First-principles data

NiTcO3 in R3c; r²SCAN+U; maximum atomic magnetic moment μ$_{max}$ 1.65 μB; μ$_{0M}$ 0.00 T; energy gain of the FM state over the most stable alternative spin configuration -116 meV per magnetic atom